Computed values

Crystal	Space group	Case	Theory	Result
CsCl-type IrAl	-	Sb_Al defect, 1/16 substitution	DFT (PBEsol)	D(E) averaged from about 0.4 eV below to about 0.4 eV above E_F 0.549 states/eV per atom
V11Ir	Immm	-	DFT (PBEsol)	bulk elastic modulus 218 GPa
HfCoNiSi3	R3m	neutral V_Si defect (next to 3 Co and 1 Ni), 24-atom supercell, referenced to the pure elements	DFT (PBEsol)	defect formation enthalpy ΔH_f 1.8 eV
Be3ZnTe4	P-43m	-	DFT (r2SCAN)	bulk elastic modulus 58 GPa